First-principles data

Task: estimate the r2SCAN + transition-state theory with r2SCAN vibrations result for orthorhombic scandium monosilicide (ScSi) [No. 63] (Sc excess of 0.2 at.%) (remark: this method missed its lab check on diffusion in compounds; a lower path may exist).
Answer: Arrhenius activation energy at 300 °C of the net-transport (not tracer) diffusivity of Sc (along a) 3.31 eV, log10 of the net-transport (not tracer) diffusivity of Sc in cm²/s at 100 °C (along a) -47.4, log10 of the net-transport (not tracer) diffusivity of Sc in cm²/s at 300 °C (along a) -31.8, log10 of the net-transport (not tracer) diffusivity of Sc in cm²/s at 400 °C (along a) -27.5, prefactor of the net-transport (not tracer) diffusivity of Sc (along a) 0.002 cm²/s and activation volume of the net-transport (not tracer) diffusivity of Sc (along a) 0.90 atomic volumes

Q: What does PBEsol + transition-state theory with r2SCAN vibrations give for cubic ScAl [No. 221] (stoichiometric composition) (remark: the same calculation in r2SCAN missed its lab check on diffusion in compounds; a lower path may exist)?
A: The Arrhenius activation energy at 300 °C of the net-transport (not tracer) diffusivity of Sc is 2.37 eV, the log10 of the net-transport (not tracer) diffusivity of Sc in cm²/s at 100 °C is -33.6, the log10 of the net-transport (not tracer) diffusivity of Sc in cm²/s at 300 °C is -22.3 and the log10 of the net-transport (not tracer) diffusivity of Sc in cm²/s at 400 °C is -19.2.